BEEF-vdW gives the (001) surface of Ti5Ru6As (space group Immm) (12.9 Å film) (remark: doubtful: it includes the strain energy of another functional's geometry) a surface energy of 2.71 J/m². SOGGA gives the (10-11) surface of RhPt4 (space group R-3m, no. 166) (thickness t = 9.5 Å) (remark: doubtful: it includes the strain energy of another functional's geometry) a surface energy of 2.45 J/m².